First-principles data

Crystal & System & Theory & Remark & Result \\
\hline
non-crystalline In–Ga–Zn oxide with [In]:[Ga]:[Zn] = 1:4:1 & Ga atom (bonded to 4 O at 1.82 to 1.87 Å) (the higher in coupling of 2 such), defect-free quenched configuration #8 & r2SCAN & such values missed their lab check; a learned potential made the glass & C_Q (e²qQ/h) of ⁷¹Ga 13.3 MHz; ηQ 0.50 \\
tetragonal (P4mm) PbZr₀.₅Ti₀.₅O₃(001) sandwiched between short-circuited Cr(001) electrodes & 17 cation planes thick, ending in (Zr,Ti)O2, ordered alloy, bcc Cr strained to fit the film, abrupt single-domain model, planes counted from the interface that the polarization points away from & r2SCAN+rVV10 & not checked against measurements & out-of-plane polar shift between the cation and anion sublattices at cation layer 7 0.34 Å; out-of-plane polar shift between the cation and anion sublattices at cation layer 8 0.45 Å; out-of-plane polar shift between the cation and anion sublattices at cation layer 9 0.34 Å; out-of-plane polar shift between the cation and anion sublattices at cation layer 10 0.45 Å; out-of-plane polar shift between the cation and anion sublattices at cation layer 11 0.34 Å; out-of-plane polar shift between the cation and anion sublattices at cation layer 12 0.46 Å \\